Relaxed structures from a DFT study of the reaction O-H* + O-AlEt2* → (O)2AlEt* + C2H6 (later ligand exchange; following O-H* + AlEt3 → O-AlEt2* + C2H6; the grafted Al is bonded to one O and one OH of the surface) on hydroxylated α-Al2O3(0001), with 15.3 bridging OH per nm²

They can include metastable forms and reference structures, such as a clean host or a free molecule. Learned potentials proposed many of the starting structures, and made any amorphous part.

A slab (Al50C4H30O84), relaxed in r2SCAN+rVV10 with the first 35 atoms held:
168
Lattice="12.5758 0 0 -6.2879 10.891 0 0 0 22.5" pbc="T T F"
Al 0.001 0 6
Al 8.085 1.556 6
Al 3.594 3.112 6
Al -0.897 4.668 6
Al 7.187 6.224 6
Al 2.696 7.78 6
Al -1.796 9.335 6
O 11.002 0.59 6.137
O 1.299 1.069 6.137
O 3.871 1.453 6.137
O 6.511 2.146 6.137
O 9.383 2.625 6.137
O -0.621 3.009 6.137
O 2.019 3.702 6.137
O 4.892 4.181 6.137
O 7.464 4.565 6.137
O -2.472 5.258 6.137
O 0.401 5.737 6.137
O 2.972 6.121 6.137
O 5.612 6.814 6.137
O -4.091 7.293 6.137
O -1.519 7.677 6.137
O 1.121 8.369 6.137
O 3.994 8.848 6.137
O 6.565 9.233 6.137
O -3.37 9.925 6.137
O -0.498 10.404 6.137
O 2.074 10.789 6.137
Al 5.391 1.038 7.002
Al 0.899 2.594 7.002
Al 8.984 4.149 7.002
Al 4.492 5.705 7.002
Al 0.001 7.261 7.002
Al -4.49 8.817 7.002
Al 3.594 10.373 7.002
Al 2.696 0.517 7.281
Al 10.778 2.073 7.282
Al 6.291 3.63 7.279
Al 1.797 5.191 7.28
Al -2.694 6.744 7.281
Al 5.389 8.298 7.28
Al 0.899 9.853 7.282
O 4.272 0.068 8.285
O 6.786 0.559 8.28
O 9.598 0.933 8.279
O -0.217 1.624 8.287
O 2.295 2.117 8.282
O 5.104 2.486 8.277
O 7.871 3.174 8.282
O 10.388 3.664 8.282
O 0.611 4.043 8.282
O 3.374 4.732 8.276
O 5.894 5.225 8.273
O 8.703 5.597 8.277
O -1.112 6.289 8.282
O 1.399 6.784 8.281
O 4.212 7.158 8.273
O 6.972 7.844 8.279
O -3.094 8.34 8.275
O -0.285 8.715 8.277
O 2.479 9.403 8.28
O 4.992 9.895 8.277
O -4.778 10.27 8.28
Al 3.596 3.115 9.137
Al -0.899 4.67 9.149
Al 7.193 6.22 9.149
Al 8.086 1.55 9.155
Al 2.703 7.788 9.166
Al -1.797 9.332 9.154
Al 6.283 10.888 9.151
Al 5.384 1.037 9.614
Al 0.894 2.591 9.609
Al 8.982 4.141 9.613
Al 4.504 5.71 9.598
Al 0.001 7.27 9.614
Al -4.498 8.814 9.61
Al 3.586 10.368 9.618
O 4.711 4.068 10.441
O 2.989 6.362 10.429
O 8.356 0.123 10.466
O 11.181 0.476 10.472
O 1.101 0.963 10.474
O 3.849 1.683 10.47
O 6.69 2.034 10.468
O 9.202 2.517 10.474
O -0.597 3.226 10.511
O 2.177 3.604 10.48
O 7.465 4.783 10.46
O -2.28 5.132 10.456
O 0.224 5.616 10.472
O 5.805 6.694 10.459
O 8.301 7.183 10.46
O -1.528 7.904 10.452
O 1.304 8.262 10.465
O 3.801 8.745 10.473
O 6.555 9.448 10.462
O -3.195 9.814 10.466
O -0.695 10.302 10.471
Al 1.844 5.266 11.333
Al 2.677 0.513 11.376
Al 10.781 2.064 11.41
Al 6.292 3.626 11.388
Al -2.694 6.739 11.371
Al 5.377 8.276 11.392
Al 0.897 9.852 11.394
Al 8.06 1.572 11.73
Al 3.583 3.138 11.69
Al -0.908 4.679 11.719
Al 7.17 6.236 11.721
Al -1.829 9.369 11.732
Al 6.241 10.864 11.721
Al 2.645 7.784 11.781
O 3.183 4.658 12.537
O 4.224 7.305 12.545
O 4.033 0.018 12.618
O 6.921 0.449 12.599
O 9.603 1.104 12.577
O 2.361 2.084 12.62
O 5.093 2.654 12.57
O 7.656 3.095 12.625
O -2.016 3.554 12.618
O 6.038 5.106 12.598
H 3.901 5.307 12.623
O 8.715 5.761 12.559
O -1.312 6.222 12.556
O 1.59 6.628 12.622
H -0.6 6.884 12.568
O 6.767 7.755 12.621
O -2.946 8.225 12.607
H 7.526 8.36 12.642
O -0.285 8.882 12.552
O 2.257 9.326 12.64
O 5.12 9.749 12.607
O -4.773 10.45 12.556
H 4.792 0.626 12.655
O -0.44 1.481 12.66
H 0.412 1.932 12.685
H 8.4 3.719 12.652
H 3.017 9.93 12.665
O 0.613 4.364 12.831
H 1.076 3.514 12.929
H 6.402 4.838 13.446
H -2.574 7.946 13.448
H 7.256 0.167 13.453
H 9.76 1.335 13.492
H 2.726 1.806 13.466
H 5.236 2.932 13.475
H -1.67 3.317 13.481
H 8.886 6.001 13.47
H 4.389 7.429 13.479
H -0.066 8.974 13.479
H 5.465 9.469 13.457
H -4.57 10.584 13.481
Al 1.223 5.711 14.087
H 4.414 5.687 14.735
H -0.707 7.383 14.806
H -1.826 5.155 14.896
H 2.77 3.85 15.054
C -0.175 6.53 15.247
C 2.491 4.865 15.367
C 3.776 5.667 15.624
C -1.21 5.503 15.732
H 3.557 6.709 15.889
H 0.35 6.932 16.126
H -0.727 4.621 16.167
H 1.963 4.748 16.324
H 4.384 5.264 16.442
H -1.89 5.892 16.498

A slab (Al50C2H24O84), relaxed in r2SCAN+rVV10 with the first 35 atoms held:
160
Lattice="12.5758 0 0 -6.2879 10.891 0 0 0 25" pbc="T T F"
Al 0.001 0 6
Al 8.085 1.556 6
Al 3.594 3.112 6
Al -0.897 4.668 6
Al 7.187 6.224 6
Al 2.696 7.78 6
Al -1.796 9.335 6
O 11.002 0.59 6.137
O 1.299 1.069 6.137
O 3.871 1.453 6.137
O 6.511 2.146 6.137
O 9.383 2.625 6.137
O -0.621 3.009 6.137
O 2.019 3.702 6.137
O 4.892 4.181 6.137
O 7.464 4.565 6.137
O -2.472 5.258 6.137
O 0.401 5.737 6.137
O 2.972 6.121 6.137
O 5.612 6.814 6.137
O -4.091 7.293 6.137
O -1.519 7.677 6.137
O 1.121 8.369 6.137
O 3.994 8.848 6.137
O 6.565 9.233 6.137
O -3.37 9.925 6.137
O -0.498 10.404 6.137
O 2.074 10.788 6.137
Al 5.39 1.038 7.002
Al 0.899 2.594 7.002
Al 8.984 4.149 7.002
Al 4.492 5.705 7.002
Al 0.001 7.261 7.002
Al -4.49 8.817 7.002
Al 3.594 10.373 7.002
Al 2.694 0.521 7.281
Al 10.782 2.076 7.28
Al 6.288 3.633 7.281
Al 1.797 5.186 7.283
Al -2.695 6.74 7.281
Al 5.39 8.297 7.282
Al 0.9 9.854 7.278
O 4.279 0.065 8.284
O 6.789 0.558 8.283
O 9.601 0.934 8.274
O -0.215 1.621 8.28
O 2.299 2.114 8.277
O 5.105 2.487 8.281
O 7.867 3.178 8.28
O 10.381 3.672 8.278
O 0.613 4.042 8.276
O 3.376 4.734 8.279
O 5.89 5.227 8.277
O 8.697 5.6 8.279
O -1.118 6.292 8.282
O 1.397 6.785 8.278
O 4.207 7.157 8.279
O 6.972 7.844 8.283
O -3.092 8.335 8.28
O -0.288 8.714 8.277
O 2.48 9.401 8.28
O 4.995 9.894 8.279
O -4.773 10.267 8.278
Al 8.092 1.56 9.143
Al -1.797 9.33 9.136
Al 0.007 0.002 9.152
Al 3.589 3.114 9.153
Al -0.896 4.664 9.158
Al 7.186 6.22 9.156
Al 2.698 7.777 9.157
Al 5.385 1.044 9.61
Al 0.895 2.602 9.617
Al 8.979 4.156 9.613
Al 4.485 5.706 9.615
Al -0.006 7.249 9.606
Al -4.499 8.809 9.615
Al 3.607 10.367 9.603
O 8.376 0.133 10.445
O 0.205 5.617 10.449
O 11.186 0.477 10.465
O 1.11 0.966 10.466
O 3.869 1.672 10.466
O 6.693 2.029 10.473
O 9.193 2.523 10.465
O -0.628 3.229 10.467
O 2.202 3.592 10.468
O 4.706 4.074 10.463
O 7.459 4.787 10.465
O -2.294 5.145 10.47
O 2.963 6.344 10.461
O 5.796 6.701 10.467
O 8.304 7.183 10.473
O -1.514 7.911 10.483
O 1.284 8.274 10.455
O 3.798 8.74 10.467
O 6.562 9.455 10.466
O -3.189 9.824 10.456
O -0.675 10.297 10.487
Al 0.948 9.877 11.311
Al 2.686 0.527 11.387
Al 10.779 2.072 11.385
Al 6.284 3.634 11.39
Al 1.784 5.203 11.424
Al -2.682 6.723 11.423
Al 5.38 8.294 11.395
Al 12.548 0.016 11.723
Al 8.06 1.588 11.718
Al 3.568 3.142 11.72
Al -0.936 4.693 11.734
Al 7.161 6.247 11.728
Al 2.661 7.752 11.744
Al -1.851 9.358 11.687
O 6.956 0.405 12.61
H 4.805 0.625 12.637
O 9.593 1.092 12.565
O -0.429 1.536 12.629
O 2.45 1.995 12.608
H 0.317 2.16 12.649
O 5.109 2.645 12.568
O 7.654 3.093 12.633
O 10.521 3.542 12.612
O 0.608 4.205 12.578
O 3.153 4.641 12.624
O 6.037 5.109 12.611
O 8.695 5.765 12.579
O -1.303 6.221 12.608
O 1.513 6.674 12.58
O 4.217 7.314 12.557
O 6.758 7.77 12.628
O -2.967 8.239 12.584
H 7.508 8.388 12.637
O 2.253 9.308 12.601
O 5.126 9.78 12.605
H 3.024 9.901 12.641
O -4.771 10.44 12.571
O -2.205 10.864 12.63
H 8.409 3.707 12.659
H 3.867 5.293 12.698
O -0.313 8.876 12.698
Al 0.011 7.128 13.303
H 7.454 0.122 13.385
H 2.835 1.73 13.447
H -1.653 3.266 13.439
H 6.429 4.831 13.442
H -0.25 9.498 13.433
H 5.492 9.489 13.443
H 9.767 1.363 13.466
H 5.267 2.923 13.47
H 0.895 4.41 13.47
H 8.889 5.971 13.493
H 4.355 7.48 13.488
H -2.748 8.057 13.5
H -4.625 10.719 13.474
C -0.108 7.309 15.262
H -1.778 8.737 15.335
H -2.271 7.044 15.431
H 0.651 8.013 15.629
H 0.144 6.356 15.744
C -1.497 7.757 15.742
H -1.579 7.846 16.83

A slab (Al50C2H24O84), relaxed in r2SCAN+rVV10 with the first 35 atoms held:
160
Lattice="12.5758 0 0 -6.2879 10.891 0 0 0 25" pbc="T T F"
Al 0.001 0 6
Al 8.085 1.556 6
Al 3.594 3.112 6
Al -0.897 4.668 6
Al 7.187 6.224 6
Al 2.696 7.78 6
Al -1.796 9.335 6
O 11.002 0.59 6.137
O 1.299 1.069 6.137
O 3.871 1.453 6.137
O 6.511 2.146 6.137
O 9.383 2.625 6.137
O -0.621 3.009 6.137
O 2.019 3.702 6.137
O 4.892 4.181 6.137
O 7.464 4.565 6.137
O -2.472 5.258 6.137
O 0.401 5.737 6.137
O 2.972 6.121 6.137
O 5.612 6.814 6.137
O -4.091 7.293 6.137
O -1.519 7.677 6.137
O 1.121 8.369 6.137
O 3.994 8.848 6.137
O 6.565 9.233 6.137
O -3.37 9.925 6.137
O -0.498 10.404 6.137
O 2.074 10.788 6.137
Al 5.39 1.038 7.002
Al 0.899 2.594 7.002
Al 8.984 4.149 7.002
Al 4.492 5.705 7.002
Al 0.001 7.261 7.002
Al -4.49 8.817 7.002
Al 3.594 10.373 7.002
Al 2.696 0.52 7.282
Al 10.781 2.075 7.284
Al 6.288 3.631 7.28
Al 1.796 5.184 7.281
Al -2.694 6.742 7.281
Al 5.393 8.299 7.281
Al 0.896 9.855 7.278
O 4.273 0.067 8.277
O 6.791 0.558 8.278
O 9.598 0.931 8.285
O -0.217 1.623 8.284
O 2.296 2.119 8.28
O 5.105 2.49 8.278
O 7.87 3.175 8.281
O 10.383 3.667 8.281
O 0.613 4.046 8.281
O 3.378 4.734 8.279
O 5.891 5.226 8.276
O 8.7 5.598 8.277
O -1.113 6.287 8.278
O 1.399 6.782 8.274
O 4.209 7.158 8.279
O 6.971 7.845 8.28
O -3.093 8.337 8.277
O -0.284 8.712 8.278
O 2.485 9.404 8.275
O 4.994 9.895 8.283
O -4.773 10.268 8.279
Al 7.19 6.221 9.15
Al 2.693 7.781 9.123
Al 0.009 0.003 9.155
Al 8.084 1.553 9.153
Al 3.588 3.116 9.157
Al -0.896 4.669 9.153
Al -1.803 9.334 9.159
Al 5.377 1.049 9.604
Al 0.903 2.601 9.623
Al 8.98 4.141 9.611
Al 4.495 5.698 9.61
Al 0.002 7.262 9.609
Al -4.486 8.818 9.613
Al 3.6 10.372 9.614
O 1.331 8.283 10.44
O -0.701 10.302 10.441
O 8.367 0.101 10.478
O 11.189 0.473 10.478
O 1.115 0.961 10.468
O 3.865 1.681 10.461
O 6.7 2.029 10.462
O 9.201 2.508 10.473
O -0.619 3.23 10.477
O 2.192 3.605 10.482
O 4.708 4.074 10.463
O 7.463 4.78 10.465
O -2.293 5.135 10.463
O 0.209 5.64 10.475
O 2.967 6.331 10.451
O 5.805 6.698 10.461
O 8.299 7.183 10.462
O -1.519 7.889 10.46
O 3.819 8.742 10.478
O 6.571 9.456 10.466
O -3.18 9.801 10.473
Al 0.849 9.865 11.322
Al 2.706 0.506 11.389
Al 10.787 2.062 11.398
Al 6.286 3.618 11.389
Al -2.705 6.736 11.377
Al 5.424 8.299 11.391
Al 1.779 5.224 11.465
Al 12.561 0.017 11.733
Al 8.078 1.569 11.73
Al 3.555 3.143 11.723
Al -0.928 4.668 11.72
Al 7.166 6.23 11.721
Al 2.748 7.727 11.654
Al -1.776 9.336 11.759
O 6.937 0.43 12.543
H -0.593 6.799 12.46
O 4.268 7.303 12.531
H 4.812 0.615 12.636
O 9.607 1.073 12.589
O -0.416 1.539 12.636
O 2.436 1.997 12.601
O 5.101 2.657 12.572
O 7.662 3.083 12.635
O 10.53 3.54 12.62
O 0.605 4.268 12.62
O 3.161 4.657 12.627
O 6.048 5.101 12.617
O 8.706 5.76 12.57
O -1.336 6.2 12.611
O 1.566 6.764 12.639
O 6.789 7.761 12.625
O -2.925 8.213 12.618
H 7.552 8.364 12.649
O -0.232 8.914 12.586
O 5.145 9.77 12.624
O -4.763 10.427 12.571
O -2.214 10.876 12.617
H 0.346 2.142 12.671
H 8.41 3.704 12.663
H 3.896 5.287 12.685
O 2.268 9.21 12.729
H 2.985 9.855 12.884
H 2.807 1.735 13.447
H -1.628 3.265 13.44
H 6.458 4.813 13.437
H 5.557 9.47 13.438
H 6.999 0.201 13.469
H 9.756 1.39 13.48
H 5.241 2.957 13.47
H 0.768 4.656 13.483
H 8.862 6.048 13.469
H 4.421 7.427 13.465
H -2.537 7.943 13.456
H -4.583 10.672 13.478
Al 0.962 8.122 13.565
H -1.225 7.023 15.401
H -1.391 8.776 15.417
C 0.683 8.092 15.498
C -0.814 7.943 15.828
H 1.248 7.277 15.963
H 1.063 9.009 15.966
H -1.009 7.915 16.905
